r²SCAN run on GeGa4STe6 (P-3m1) finished: average DOS within approximately ±0.4 eV of the Fermi level = 0.347 states/eV per atom
HISS run on SrCaIr4Ge4 (Cmmm) (remark: without LO-TO splitting) finished: ω_max(Γ) = 272 1/cm
r²SCAN run on HfTi2Rh2NiAl3 (Amm2) finished: cell length a = 3.104 Å, cell parameter along the b axis = 12.43 Å, cell parameter along the c axis = 7.101 Å, mass per unit volume = 7.512 g/cm³, average nearest-neighbor distance = 2.541 Å
DD-RSH-CAM run on Rb2PbCd2Se4 (C2/m), +3% uniaxial strain along [010], other dimensions held finished: calculated smallest direct gap = 3.052 eV